Calculated properties

| compound | case | theory | remark | result |
|---|---|---|---|---|
| bare CoSi2(111), ending in a Si-Co-Si trilayer | surface Co atom (bonded to 7 Si, and to Si of the adsorbate; 0.4 Å below the adsorbate-free surface's top heavy atom) beside reacted Si2Cl6 (split into Cl5Si2 (on Co) and Cl (on Co and Si)), coverage 0.91 per nm² | r2SCAN on r2SCAN+rVV10 geometries | other products may be lower | Bader effective charge of cobalt in the ground state -1.03 e; final-state Bader charge of Co, including the core-hole charge -0.76 e |
| bare Co(0001) surface | surface Co atom (bonded to 9 Co, and to 2 C of the adsorbate; 0.1 Å above the adsorbate-free surface's top heavy atom; one of 2 alike) beside intact adsorbed pyrrole, areal coverage of 1.19 per square nanometer | r2SCAN on r2SCAN+rVV10 geometries | - | Bader effective charge of cobalt in the ground state 0.06 e; final-state Bader charge of Co, including the core-hole charge -0.02 e; Co atomic spin moment (ground state) 1.46 μ_B; Co local magnetic moment (spin part, with core hole) 0.34 μ_B |